Simulation summary

[r2SCAN] an O vacancy with added 2 H near the interface of amorphous HfO2 on amorphous InGa3Zn2O8, 2.0 Å into the amorphous HfO2 from interface 1 (remark: one site in one model; one charge is only metastable; the passivant doesn't stay bonded at the defect; includes a wider rearrangement of the stack; the same calculation in HSE06 missed its lab check): transition level above valence band of amorphous InGa3Zn2O8 (+4/+2) = 2.65 eV
[HISS] an O vacancy near the interface of amorphous Al2O3 on amorphous InGa3Zn2O8, 1.2 Å into the amorphous Al2O3 from interface 2, at a site bonded to 3 Al (remark: one site in one model; one charge is only metastable; a nearby site is lower; a lower state of another sort isn't counted; not converged with the cell's size; a lower structure may be missing; the same calculation in HSE06 missed its lab check): transition level above valence band of amorphous InGa3Zn2O8 (+2/0) = 4.96 eV